PBEsol on r²SCAN+rVV10 geometries predicts that an unsupported 6-cation-layer (010) slab cleaved from ferroelectric o-HfO$_{2}$ (Pca21) (polar axis c, 2×1 cell, bare, doped with 2 Y for Hf and 1 O vacancy per 53 Å² cell, dopants in the middle layers) (remark: not checked against measurements; includes the doped film's leaving its phase; its sign can depend on which middle layer the dopants took) has a vacuum-level step of the doped film minus that of the undoped film (each as the originally higher-level face minus the other) of -0.34 eV.

LDA on r²SCAN+rVV10 geometries predicts that a free-standing (101) film of 6 cation layers cut from tetragonal (P42/nmc) Hf0.5Zr0.5O2 (indexed on a 3.6 × 3.6 × 5.2 Å cell, Hf and Zr in alternate planes, with 2 H2O taken up on each face, doped with 2 Y for Hf and 1 O vacancy per 45 Å² cell, dopants in the outermost cation layer at the face with the higher vacuum level before doping) (remark: not checked against measurements; sensitive to the arrangement of H) has a vacuum-level step of the doped film minus that of the undoped film (each as the originally higher-level face minus the other) of -1.53 eV.

r²SCAN+rVV10 predicts that an unsupported 6-cation-layer ZrO$_{2}$ (101) slab cleaved from the tetragonal P42/nmc phase (indexed on a 3.6 × 3.6 × 5.2 Å cell, with 2 H2O taken up on each face, doped with 2 La for Zr and 1 O vacancy per 45 Å² cell, dopants in the outermost cation layer) (remark: not checked against measurements; includes a lasting rearrangement of the host; sensitive to the arrangement of H) has a Δ(E$_{vac}$,near − E$_{vac}$,far) on doping (faces near to and far from the dopants) of -0.59 eV.